{"compound": "amorphous In-Ga-Zn oxide (In:Ga:Zn = 2:3:1)", "system": "Ga atom (bonded to 4 O at 1.81 to 1.89 Å), defect-free, quenched sample 3", "method": "LAK on r2SCAN geometries", "remark": "such values missed their lab check; a learned potential made the glass", "⁷¹Ga QCC (C_Q) [MHz]": -16.2}